We ran DFT (PBE) on La₂TiVO₆ (P4/mmm, #123) and found that its formation energy from the elements is -3.06 eV atom⁻¹.

We ran PBE+D3(BJ) on Ga4Te3Se (P-6m2) and found that its formation energy from the elements is -0.35 eV atom⁻¹.

We ran DFT (PBEsol) on BaSrTi2O6 (Amm2) and found that its formation energy from the elements is -3.27 eV atom⁻¹.

When RuNiGeSi (Pmn2₁, #31) is calculated with WC (remark: doubtful: it includes the strain energy of another functional's geometry), the formation energy from the elements is -0.46 eV atom⁻¹.

We ran MACE-MPA-0 (machine-learned potential) on HoAgTe₂ (I4₁/amd, #141) and found that its formation energy from the elements is -0.86 eV atom⁻¹.

We ran DFT-LDA on Hf₃ZrN₂ (Immm, #71) (remark: doubtful: it includes the strain energy of another functional's geometry) and found that its formation energy from the elements is -1.66 eV atom⁻¹.

We ran PBE+U on CrSbCo₂O₆ (Cmcm, #63) and found that its formation energy from the elements is -1.56 eV atom⁻¹.

We ran DFT (PBE) on MoTiN₂ (R3m, #160) (remark: doubtful: it includes the strain energy of another functional's geometry) and found that its formation energy from the elements is -0.74 eV atom⁻¹.

We ran PET-OMat-S (machine-learned potential) on Ta₃Nb₂C₅ (C2/m, #12) and found that its formation energy from the elements is -0.60 eV atom⁻¹.

We ran DFT (PBEsol) on AuBiTe₂ (R3m, #160) and found that its formation energy from the elements is 0.01 eV atom⁻¹.

When Au₂HgInSn (P6̄m2, #187) is calculated with DFT (PBEsol), the formation energy from the elements is -0.15 eV atom⁻¹.

We ran optB86b-vdW on Hf₂ZrC₃ (I4/mmm, #139) and found that its formation energy from the elements is -1.05 eV atom⁻¹.

We ran SevenNet-l3i5 (machine-learned potential) on AuNi₂Sn (Fm3̄m, #225) and found that its formation energy from the elements is -0.11 eV atom⁻¹.

We ran DFT (PBE) on MnAlSn (P4/nmm, #129) and found that its formation energy from the elements is -0.08 eV atom⁻¹.

When PbCdSeTe (R3m, #160) is calculated with DFT (PBE), the formation energy from the elements is -0.42 eV atom⁻¹.

We ran r²SCAN+D3(BJ) on AlTaS₂Se₂ (Pm, #6) and found that its formation energy from the elements is -1.00 eV atom⁻¹.

We ran DFT (PBE) on InGa₆As₇ (R3m, #160) (remark: doubtful: it includes the strain energy of another functional's geometry) and found that its formation energy from the elements is -0.31 eV atom⁻¹.

Experimentally, BaCl2 (Pnma) has a formation enthalpy of -860.1 kJ/mol (298.15 K). When orthorhombic BaCl₂ (Pnma, #62) is calculated with PET-OMAD-S+D3(BJ) (machine-learned potential), the formation energy from the elements is -2.75 eV atom⁻¹.

We ran optB88-vdW on WV3SeTe7 (Pm) and found that its formation energy from the elements is -0.30 eV atom⁻¹.

We ran DFT (PBE) on Ca₂RuTaO₆ (P4/mmm, #123) and found that its formation energy from the elements is -2.54 eV atom⁻¹.

We ran DFT (PBE) on LaYAl₂O₆ (P4/mmm, #123) and found that its formation energy from the elements is -3.21 eV atom⁻¹.

We ran PBE+U on EuPdGa₃ (Cmcm, #63) and found that its formation energy from the elements is -0.63 eV atom⁻¹.

When HfTiTe₄ (P4̄m2, #115) is calculated with DFT (PBEsol) (remark: doubtful: it includes the strain energy of another functional's geometry), the formation energy from the elements is -0.38 eV atom⁻¹.

We ran SevenNet-l3i5 (machine-learned potential) on In₄AlN₅ (R3̄m, #166) and found that its formation energy from the elements is 0.06 eV atom⁻¹.